Formula  Case  Theory  Remark  log10 of the site-normalised net rate (s⁻¹) at 150 °C, parallel reactions not considered  log10 of the site-normalised net rate (s⁻¹) at 250 °C, parallel reactions not considered  log10 of the site-normalised net rate (s⁻¹) at 350 °C, parallel reactions not considered
clean (0001) facet of Ru  reaction SiH2(NEt2)2 → SiH2(NEt2)2* (between the inhibitors; SiH2(NEt2)2 = bis(diethylamino)silane) at a full inhibitor layer of (dimethylamino)trimethylsilane (bound by SiMe3(NMe2) → SiC5H14N* + ½ H2; 1.9 per nm²), 10 Pa gas pressure, 1.57 nm² cell  transition-state theory on rev-vdW-DF2//r²SCAN+rVV10  not checked against measurements; from a constrained structure, not a true saddle; other bonds change too; the inhibitors move aside, over an unknown barrier; the top may be a constrained point on the way into the layer; with estimated vibrations  -7.0  -6.3  -5.9
a-Al$_2$O$_3$ slab with 7.2 surface OH per nm²  reaction O-[C4H12NSi]* + MoCp2H2 → O-MoH(C5H5)2* + [C4H12NSi]H (MoCp2H2 = bis(cyclopentadienyl)dihydridomolybdenum) at a full inhibitor layer of bis(dimethylamino)dimethylsilane (bound by SiMe2(NMe2)2 + H* → SiC4H12N* + C2H7N; 1.8 per nm²), 10 Pa gas pressure, 1.11 nm² cell  transition-state theory on optB88-vdW//r²SCAN+rVV10  not checked against measurements; from a constrained structure, not a true saddle; one patch of a glass that a learned potential made; the separated products may be too high; the slab has a lower form; the true top may be higher; with estimated vibrations  -27.3  -22.2  -18.8
a-SiO$_2$ slab with 4.1 surface OH per nm²  reaction [C6H4N3]* + Ru(tmm)(CO)3 → [C6H4N3]Ru(tmm)(CO)2* + CO (Ru(tmm)(CO)3 = tricarbonyl(trimethylenemethane)ruthenium) at a full inhibitor layer of benzotriazole (bound by benzotriazole + OH* → C6H4N3* + H2O; 2.1 per nm²), 10 Pa gas pressure, 1.45 nm² cell  transition-state theory on optB88-vdW//r²SCAN+rVV10  not checked against measurements; from a constrained structure, not a true saddle; one patch of a glass that a learned potential made; the separated products may be too high; the slab has a lower form; the true top may be higher; with estimated vibrations  -3.8  -3.4  -3.1
amorphous Si$_3$N$_4$ film surface with NH$_2$ and NH site densities of 4.3 and 4.3 nm⁻², respectively  reaction [C5H7O2]* + Hf(MeCp)2Me2 → Me* + [C5H7O2]Hf(MeCp)2Me (Hf(MeCp)2Me2 = dimethylbis(methylcyclopentadienyl)hafnium) at a full inhibitor layer of acetylacetone (enol) (bound by Hacac + NH2* → C5H7O2* + NH3; 3.4 per nm²), 10 Pa gas pressure, 1.16 nm² cell  transition-state theory on r²SCAN+rVV10  not checked against measurements; from a constrained structure, not a true saddle; its edge-sharing tetrahedra may be unusually reactive; one patch of a glass that a learned potential made; the final products' energy is unknown; the slab has a lower form; with estimated vibrations  -46.2  -38.0  -32.4
bare W(110)  reaction Mo(cht)(CO)3 → Mo(cht)(CO)2* + CO* (Mo(cht)(CO)3 = tricarbonyl(cycloheptatriene)molybdenum) at a full inhibitor layer of trimethoxy(propyl)silane (bound by Si(nPr)(OMe)3 → SiC5H13O2* + CH2O* + ½ H2; 2.0 per nm²), 1.48 nm² cell, gas at 10 Pa  transition-state theory on rev-vdW-DF2//r²SCAN+rVV10  not checked against measurements; from a constrained structure, not a true saddle; the inhibitors move aside, over an unknown barrier; the product can fall back, so it assumes a further step that takes 1 s; with estimated vibrations  -9.7  -10.0  -11.3
a-HfO$_2$ slab with 6.7 surface OH per nm²  reaction Hf(NMe2)4 → HfC8H24N4(H)* (in which the surface's O-H bond parts, with what it took from the surface in brackets; Hf(NMe2)4 = tetrakis(dimethylamido)hafnium) at a full inhibitor layer of hexanethiol (bound by HexSH + OH* → C6H13S* + H2O; 4.2 per nm²), less one molecule per cell,, 10 Pa gas pressure, 1.19 nm² cell  transition-state theory on ωB97M-V//r²SCAN+rVV10  not checked against measurements; from a constrained structure, not a true saddle; one patch of a glass that a learned potential made; the product can fall back, so it assumes a further step that takes 1 s; the reference layer relaxed to a lower form; the top may be a constrained point on the way into the layer; with estimated vibrations  -7.2  -9.8  -11.6